{"formula": "I₃K₂Rb", "sg": "P-3m1, no. 164", "xc": "DFT (LDA)", "computed min. direct gap [eV]": 3.529}
{"formula": "CdSeTeZn", "sg": "Cc, no. 9", "xc": "DFT (LDA)", "lowest q = 0 optical phonon frequency ν_opt (minus sign if imaginary) [cm^-1]": 45.85}